[r2SCAN meta-GGA] InGa3N4 (Pmn21), (100) surface: γ_surf = 1.78 J/m^2
[r²SCAN+rVV10] (NO)F·3HF (Cc), (001) surface (remark: may be polar): γ_surf = 0.38 J/m^2
[r2SCAN meta-GGA] SrCaOs6Pt2Sb24 (#148), (01-12) facet: γ_surf = 1.15 J/m^2
[r²SCAN+rVV10] Ba4PtBi2 (I-42d), (100) surface (remark: may be polar): γ_surf = 0.70 J/m^2
[r2SCAN meta-GGA] RaZnCl2F2 (#36), (110) facet: γ_surf = 0.25 J/m^2
[r2SCAN meta-GGA] FeCoSi2 (#146), (2-1-13) facet: γ_surf = 2.40 J/m^2
[r²SCAN+rVV10] NaMg2BiSe (#14), (100) facet: γ_surf = 0.34 J/m^2
[r²SCAN+rVV10] Ga4GeSe4 (#82), (101) facet: γ_surf = 0.71 J/m^2
[r2SCAN meta-GGA] MgAu2O4 (#20), (001) facet: γ_surf = 1.23 J/m^2
[r2SCAN meta-GGA] Y2Cu3Zn8Al6 (R-3m), (0001) surface: γ_surf = 1.16 J/m^2
[r2SCAN meta-GGA] Tl2GaAlTe4 (#121), (310) facet: γ_surf = 0.24 J/m^2
[r²SCAN+rVV10] BaTiWO6 (#26), (010) facet: γ_surf = 0.82 J/m^2
[r2SCAN meta-GGA] Sc4Pt4Sb3Te (P-43m), (221) surface: γ_surf = 1.09 J/m^2
[r2SCAN meta-GGA] Mg5ZnSn6Sb12 (#82), (110) facet: γ_surf = 0.51 J/m^2
[r²SCAN+rVV10] Sr2PtAu (Fm-3m), (331) surface (remark: perhaps lowered by a distortion): γ_surf = 0.80 J/m^2
[r2SCAN meta-GGA] MgAg6Cd (#225), (111) facet: γ_surf = 0.90 J/m^2
[r²SCAN+rVV10] Ba3Sn2O5S2 (I4/mmm), (001) surface: γ_surf = 0.34 J/m^2
[DFT (PBEsol)] V-phase Sc2AlSi2, (110) facet: γ_surf = 1.57 J/m^2
[r2SCAN meta-GGA] NbRhGe (F-43m), (210) surface: γ_surf = 2.42 J/m^2
[r2SCAN meta-GGA] TaMo4N3 (#187), (0001) facet: γ_surf = 2.54 J/m^2
[r²SCAN+U] Y4Ni3ZrO14 (#53), (201) facet, no spin (remark: may be polar): γ_surf = 1.54 J/m^2
[r2SCAN meta-GGA] wurtzite-derived BeSiN2, (320) facet (remark: may be polar): γ_surf = 2.80 J/m^2
[r2SCAN meta-GGA] La3Cu3Bi2Sb2 (#199), (310) facet (remark: may be polar): γ_surf = 0.98 J/m^2
[r2SCAN meta-GGA] HgTi2O5 (#2), (01-1) facet: γ_surf = 0.46 J/m^2
[r2SCAN meta-GGA] Cs2HgCdBr6 (#225), (210) facet, another cut (remark: perhaps lowered by a distortion): γ_surf = 0.14 J/m^2
[r2SCAN meta-GGA] LiBa2GaP2S (#119), (105) facet (remark: may be polar): γ_surf = 0.58 J/m^2
[r²SCAN+rVV10] WMo2Se2S4 (#156), (01-18) facet (remark: may be polar): γ_surf = 1.10 J/m^2
[r2SCAN meta-GGA] HoScGa (#62), (013) facet: γ_surf = 1.32 J/m^2
[r2SCAN meta-GGA] HgZnGeS4 (#82), (110) facet: γ_surf = 0.52 J/m^2
[r²SCAN+rVV10] Zn2PI (#33), (010) facet: γ_surf = 0.53 J/m^2
[r2SCAN meta-GGA] Ni4SiP7 (#146), (11-20) facet, no spin: γ_surf = 1.30 J/m^2
[r2SCAN meta-GGA] GdTaO3 (#4), (001) facet (remark: may be polar): γ_surf = 1.80 J/m^2